GaB₅N₅P in P3m1, #156 | LDA (remark: doubtful: it includes the strain energy of another functional's geometry) | E_f: -0.57 eV atom⁻¹